Calculated properties

PET-OMAD-S (machine-learned potential) gives Al2NAs [P3m1] an average volume per atom of 15.9 Å3/atom.
DFT-PBEsol predicts that a (10-10) film of MoC (about 8 Å thick, with P for the outermost C) has a work function Φ of 5.01 eV.
DFT-r2SCAN predicts that a neutral Sn monovacancy in cubic spinel Cd2SnO4 (28-atom cell) has a mean radial displacement of the defect's first coordination shell (positive outward) of 0.310 Å and a greatest distance moved by any host atom of 0.330 Å.
DFT-PBEsol gives Nb3V3As2 [R32, No. 155] a density of electronic states g(E) within roughly 0.4 eV on either side of the Fermi level of 0.663 states/eV per atom and a V3As–Nb3As mixing energy (Pm-3n endmembers as reference) of 54.68 meV atom⁻¹.
DFT (LDA) predicts that Sb-site Se in InGaSbAs [P3m1, No. 156] (25% Se) has a unit-cell edge length a of 4.246 Å, a cell parameter along the c axis of 7.003 Å, an average nearest-neighbor distance at the 4-coordinate dopant site of 2.675 Å and a volumetric strain based on volume per atom of -1.525 %.
DFT-PBE predicts that the (001) surface plane of alpha-cristobalite GeO2 (10.8 Å film) has a valence band maximum below the vacuum level of 8.03 eV.
DFT-PBEsol gives the (100) surface plane of orthorhombic MgGeN2 [Pna2_1, No. 33] (8.2 Å film) a valence band maximum below the vacuum level of 4.91 eV.
HSE06@PBE predicts that a sheet of InOBr [Pmmn] (2 layers) has a calculated minimum vertical band gap of 3.272 eV.